formula	symmetry	experiment	theory	strongest IR peak position [cm^-1]	intensity of the strongest IR band [km/mol]	total IR intensity [km/mol]	highest LO frequency of the IR-active modes [cm^-1]
Ga7AlO12	P-1	-	r²SCAN	575	2627	13200	805
GeSi2Se6	C2/c	-	r2SCAN+rVV10 and r2SCAN	412	516	2865	474
C$_6$H$_{16}$Cl$_2$N$_2$O$_3$	No. 4	-	r2SCAN+rVV10 and r2SCAN	3022	2458	17052	3397
La$_2$NiO$_4$	No. 64	-	PBEsol+U	241	2005	5854	671
AuCs$_3$Ge$_4$	No. 59	-	r²SCAN	80	65.4	258	265
LaO$_9$Sb$_3$	No. 63	-	r²SCAN	629	1599	10442	859
FeInO$_6$Te	No. 102	-	r2SCAN+U and HSE06	439	2004	7813	765
Ca$_3$GaN$_3$	No. 176	-	r²SCAN	386	2627	6280	672
CaSb$_4$Te$_7$	No. 164	-	r2SCAN+rVV10 and r2SCAN	62	3397	8268	228
Bi$_2$O$_{11}$Te$_4$	No. 14	-	r²SCAN	569	1969	16871	771
cubic perovskite CaH$_3$Rb	-	-	r²SCAN	472	5292	8425	1231
B$_3$Ba$_4$N$_6$Na	No. 229	-	r²SCAN	1655	6246	11284	1687
BaGd$_2$O$_7$Sc$_2$	No. 136	-	r2SCAN and HSE06	290	2815	12086	717
Ba4Te3Se	Cmmm	-	r2SCAN+rVV10 and r2SCAN	95	229	1231	150
KMnP	No. 129	-	r2SCAN+rVV10 and HSE06	275	529	672	323
C$_6$H$_6$CuN$_5$	No. 59	-	r2SCAN+rVV10 and r2SCAN	2254	2225	3576	3107
Y2Pd2O5	P42/m	-	r²SCAN	456	1631	5818	647
coccinite (HgI$_2$)	-	-	r2SCAN+rVV10 and r2SCAN	101	148	213	133
FeScF6	R-3	-	r2SCAN+U and HSE06	478	1687	3920	678
wurtzite GaAs	P63mc	GaAs (F-43m): zone-centre LO phonon 36 meV, or 290 cm⁻¹ (approximate value)	r²SCAN	266	221	353	287
MgZnSi2P4	I-4	-	r²SCAN	481	1450	3284	512
Al$_2$MgSe$_4$	No. 82	-	r2SCAN+rVV10 and r2SCAN	339	636	2323	408
orthorhombic cesium aluminum chloride (CsAlCl4)	No. 62	-	r2SCAN+rVV10 and r2SCAN	482	284	989	537
BS$_4$SbSn	No. 4	-	r2SCAN+rVV10 and r2SCAN	857	931	3127	915
KO$_{12}$PS$_2$Sb$_2$	No. 2	-	r²SCAN	997	1922	15124	1285
FTl	No. 57	-	r2SCAN+rVV10 and r2SCAN	222	241	603	343
InS$_5$Sr$_2$Ti	No. 36	-	r2SCAN and HSE06	241	483	3624	389
F$_5$MoSr	No. 15	-	r2SCAN+U and HSE06	493	671	1966	615
O$_3$S	No. 14	-	r2SCAN+rVV10 and r2SCAN	322	549	2008	1532
HfLaO$_6$Ta	No. 163	-	r²SCAN	395	3414	10394	687
Bi2InCrO6	P21/c	-	r2SCAN+U and HSE06	390	1651	10367	621
NaMnFe2(PO4)3	C2/c	-	r2SCAN+U and HSE06	925	2771	17140	1182